First-principles data

Task: estimate the r2SCAN result for the (311̄) surface plane of monoclinic Mn₃Ga₄ (C2/m, no. 12).
Answer: work function 4.33 eV

Task: estimate the r2SCAN result for the (210) surface plane of orthorhombic Cu₃AsSe₄ (Pmn2₁, no. 31).
Answer: work function 5.35 eV